Calculated properties

Within r2SCAN+U+rVV10, Mg2VCl6 (C2/m) is found to have a V 3d orbital occupancy per atom of 3.6, an occupied V 3d band center relative to the valence band maximum of -0.82 eV, a Cl 3p orbital occupancy per atom of 5.7 and an occupied Cl 3p band center relative to the valence band maximum of -3.70 eV.
Within r2SCAN+U, Fe3B7O13Cl (R3c) is found to have a Cl 3p orbital occupancy per atom of 5.6 and an occupied Cl 3p band center relative to the valence band maximum of -3.47 eV.
Y2Ir5SnSi2 (P4/mbm) was studied in r²SCAN, where its Y 4d orbital occupancy per atom equals 2.1, its occupied Y 4d band center relative to the Fermi level equals -3.54 eV, its Ir 5d orbital occupancy per atom equals 8.1, its occupied Ir 5d band center relative to the Fermi level equals -3.32 eV, its Sn 5s orbital occupancy per atom equals 1.4 and its occupied Sn 5s band center relative to the Fermi level equals -8.50 eV.
Within r2SCAN+rVV10, C13H10N4O4 (P-1) is found to have a N 2p orbital occupancy per atom of 2.7 and an occupied N 2p band center relative to the valence band maximum of -6.09 eV.
Sr2Ni3CuSn4 (P-4m2) was studied in r²SCAN, where its Ni 3d orbital occupancy per atom equals 9.0, its occupied Ni 3d band center relative to the Fermi level equals -1.64 eV, its Cu 3d orbital occupancy per atom equals 9.8, its occupied Cu 3d band center relative to the Fermi level equals -3.24 eV, its Sn 5s orbital occupancy per atom equals 1.6 and its occupied Sn 5s band center relative to the Fermi level equals -7.55 eV.
FeN2Se2 (C2/m) was studied in r2SCAN+rVV10, where its Fe 3d orbital occupancy per atom equals 6.5, its occupied Fe 3d band center relative to the Fermi level equals -2.96 eV, its N 2p orbital occupancy per atom equals 3.0, its occupied N 2p band center relative to the Fermi level equals -7.10 eV, its Se 4p orbital occupancy per atom equals 4.3 and its occupied Se 4p band center relative to the Fermi level equals -3.38 eV.
U3Au3Sn4 (I-43d) was studied in r²SCAN, where its U 6d orbital occupancy per atom equals 2.7, its occupied U 6d band center relative to the Fermi level equals -2.75 eV, its U 5f orbital occupancy per atom equals 3.0, its occupied U 5f band center relative to the Fermi level equals -0.65 eV, its Au 5d orbital occupancy per atom equals 9.4 and its occupied Au 5d band center relative to the Fermi level equals -5.39 eV.
Within r²SCAN, Ca4AlGe3 (Pmm2) is found to have an Al 3p orbital occupancy per atom of 2.8, an occupied Al 3p band center relative to the Fermi level of -1.91 eV, a Ge 4s orbital occupancy per atom of 1.6, an occupied Ge 4s band center relative to the Fermi level of -8.52 eV, a Ge 4p orbital occupancy per atom of 3.7 and an occupied Ge 4p band center relative to the Fermi level of -2.42 eV.
Cs3Sn4Cl12 (Im-3m) was studied in r2SCAN+rVV10, where its Cs 5p orbital occupancy per atom equals 6.0, its occupied Cs 5p band center relative to the Fermi level equals -8.17 eV, its Sn 5s orbital occupancy per atom equals 1.8, its occupied Sn 5s band center relative to the Fermi level equals -5.46 eV, its Sn 5p orbital occupancy per atom equals 1.5 and its Cl 3p orbital occupancy per atom equals 5.5.
Within r²SCAN, Sc4MgCo (F-43m) is found to have a Sc 3d orbital occupancy per atom of 1.9, an occupied Sc 3d band center relative to the Fermi level of -1.16 eV, a Co 3d orbital occupancy per atom of 8.0 and an occupied Co 3d band center relative to the Fermi level of -1.66 eV.
Within r2SCAN+rVV10, Rb2Hg2SnBr8 (C2/m) is found to have a Sn 5p orbital occupancy per atom of 1.5, a Br 4p orbital occupancy per atom of 5.5 and an occupied Br 4p band center relative to the valence band maximum of -2.49 eV.
Within r2SCAN+rVV10, Ba6Pd2Ge (Fmmm) is found to have a Ge 4p orbital occupancy per atom of 4.2 and an occupied Ge 4p band center relative to the Fermi level of -1.22 eV.
Within r²SCAN, PtScF6 (P-1) is found to have a Pt 5d orbital occupancy per atom of 7.8, an occupied Pt 5d band center relative to the valence band maximum of -2.79 eV, a Sc 3d orbital occupancy per atom of 1.0, an occupied Sc 3d band center relative to the valence band maximum of -4.90 eV, a F 2p orbital occupancy per atom of 5.6 and an occupied F 2p band center relative to the valence band maximum of -4.52 eV.
Fe5Ga2B2 (Cmce) was studied in r²SCAN, where its Fe 3d orbital occupancy per atom equals 6.8, its occupied Fe 3d band center relative to the Fermi level equals -2.80 eV, its Ga 4s orbital occupancy per atom equals 1.2, its occupied Ga 4s band center relative to the Fermi level equals -7.16 eV, its Ga 4p orbital occupancy per atom equals 2.4 and its occupied Ga 4p band center relative to the Fermi level equals -3.92 eV.
Mn2TiSn (Fm-3m) was studied in r²SCAN, where its Mn 3d orbital occupancy per atom equals 5.8, its occupied Mn 3d band center relative to the Fermi level equals -2.51 eV, its Ti 3d orbital occupancy per atom equals 3.1, its occupied Ti 3d band center relative to the Fermi level equals -1.35 eV, its Sn 5s orbital occupancy per atom equals 1.4 and its occupied Sn 5s band center relative to the Fermi level equals -8.58 eV.
L12 LiAu3 was studied in r²SCAN, where its Au 5d orbital occupancy per atom equals 9.8 and its occupied Au 5d band center relative to the Fermi level equals -4.61 eV.
La2NiCu (Amm2) was studied in r²SCAN, where its La 5d orbital occupancy per atom equals 2.4, its occupied La 5d band center relative to the Fermi level equals -1.79 eV, its La 4f orbital occupancy per atom equals 0.2, its occupied La 4f band center relative to the Fermi level equals -1.55 eV, its Ni 3d orbital occupancy per atom equals 8.9 and its occupied Ni 3d band center relative to the Fermi level equals -1.69 eV.
Ba2GaSbN (P2_1/m) was studied in r2SCAN+rVV10, where its Sb 5s orbital occupancy per atom equals 1.6, its occupied Sb 5s band center relative to the Fermi level equals -9.57 eV, its Sb 5p orbital occupancy per atom equals 4.0, its occupied Sb 5p band center relative to the Fermi level equals -2.64 eV, its N 2p orbital occupancy per atom equals 4.5 and its occupied N 2p band center relative to the Fermi level equals -2.57 eV.
Within r2SCAN+U, NaBaCe2(CO3)4F (P6_3/mmc) is found to have a C 2p orbital occupancy per atom of 1.4, an occupied C 2p band center relative to the valence band maximum of -7.94 eV, an O 2p orbital occupancy per atom of 4.7, an occupied O 2p band center relative to the valence band maximum of -5.09 eV, a F 2p orbital occupancy per atom of 5.5 and an occupied F 2p band center relative to the valence band maximum of -5.20 eV.
Within r²SCAN, RaAl4 (I4/mmm) is found to have an Al 3p orbital occupancy per atom of 2.3 and an occupied Al 3p band center relative to the Fermi level of -2.88 eV.
Within r2SCAN+U, AgCuGaF6 (C2/c) is found to have an Ag 4d orbital occupancy per atom of 10, an occupied Ag 4d band center relative to the valence band maximum of -0.67 eV, a Cu 3d orbital occupancy per atom of 9.1, an occupied Cu 3d band center relative to the valence band maximum of -4.28 eV, a Ga 4s orbital occupancy per atom of 0.4 and an occupied Ga 4s band center relative to the valence band maximum of -7.65 eV.
CrAu6Ga (Fmmm) was studied in r²SCAN, where its Ga 4p orbital occupancy per atom equals 2.5 and its occupied Ga 4p band center relative to the Fermi level equals -4.30 eV.
Within r²SCAN, SrMg3Ag2 (P6/mmm) is found to have an Ag 4d orbital occupancy per atom of 9.9 and an occupied Ag 4d band center relative to the Fermi level of -5.22 eV.
Li2SbAsS4 (Imma) was studied in r²SCAN, where its Sb 5s orbital occupancy per atom equals 1.9, its occupied Sb 5s band center relative to the valence band maximum equals -7.91 eV, its Sb 5p orbital occupancy per atom equals 2.2, its As 4s orbital occupancy per atom equals 2.0, its occupied As 4s band center relative to the valence band maximum equals -10.20 eV and its As 4p orbital occupancy per atom equals 2.5.
Zn2AsAt (I-42d) was studied in r2SCAN+rVV10, where its Zn 3d orbital occupancy per atom equals 10, its occupied Zn 3d band center relative to the valence band maximum equals -6.71 eV, its As 4s orbital occupancy per atom equals 1.8, its occupied As 4s band center relative to the valence band maximum equals -10.48 eV, its As 4p orbital occupancy per atom equals 4.6 and its occupied As 4p band center relative to the valence band maximum equals -2.04 eV.
Within r²SCAN, ScRu2Sn (P4/mmm) is found to have a Sc 3d orbital occupancy per atom of 1.7, an occupied Sc 3d band center relative to the Fermi level of -1.78 eV, a Ru 4d orbital occupancy per atom of 7.6, an occupied Ru 4d band center relative to the Fermi level of -1.74 eV, a Sn 5s orbital occupancy per atom of 1.2 and an occupied Sn 5s band center relative to the Fermi level of -8.25 eV.
Within r2SCAN+U, FeW(PO4)2 (P21/m) is found to have a Fe 3d orbital occupancy per atom of 6.2, an occupied Fe 3d band center relative to the valence band maximum of -3.41 eV, a W 5d orbital occupancy per atom of 3.5, an occupied W 5d band center relative to the valence band maximum of -4.40 eV, a P 3p orbital occupancy per atom of 1.0 and an occupied P 3p band center relative to the valence band maximum of -7.24 eV.
Sc2SnC (R-3m) was studied in r²SCAN, where its Sc 3d orbital occupancy per atom equals 1.7, its Sn 5s orbital occupancy per atom equals 1.5, its occupied Sn 5s band center relative to the Fermi level equals -7.11 eV, its Sn 5p orbital occupancy per atom equals 2.9, its occupied Sn 5p band center relative to the Fermi level equals -2.40 eV and its C 2p orbital occupancy per atom equals 3.5.
Within r²SCAN, Mn12P7 (P-6) is found to have a Mn 3d orbital occupancy per atom of 5.9, an occupied Mn 3d band center relative to the Fermi level of -2.65 eV, a P 3p orbital occupancy per atom of 3.8 and an occupied P 3p band center relative to the Fermi level of -5.30 eV.
Within r²SCAN, Ac(SeO3)Cl (Pnma) is found to have an Ac 6d orbital occupancy per atom of 1.1, an occupied Ac 6d band center relative to the valence band maximum of -2.40 eV, an Ac 5f orbital occupancy per atom of 0.4, an occupied Ac 5f band center relative to the valence band maximum of -1.82 eV, a Se 4p orbital occupancy per atom of 2.1 and an occupied Se 4p band center relative to the valence band maximum of -4.38 eV.
Within r²SCAN, Sr5Ga2Sn5 (C2/m) is found to have a Ga 4s orbital occupancy per atom of 1.2, an occupied Ga 4s band center relative to the Fermi level of -6.81 eV, a Ga 4p orbital occupancy per atom of 2.5, an occupied Ga 4p band center relative to the Fermi level of -2.84 eV, a Sn 5s orbital occupancy per atom of 1.6 and an occupied Sn 5s band center relative to the Fermi level of -7.00 eV.
Within r2SCAN+rVV10, C12H12CdCl2N2 (C2/c) is found to have a C 2p orbital occupancy per atom of 2.8, an occupied C 2p band center relative to the valence band maximum of -4.70 eV, a Cl 3p orbital occupancy per atom of 5.7 and an occupied Cl 3p band center relative to the valence band maximum of -1.14 eV.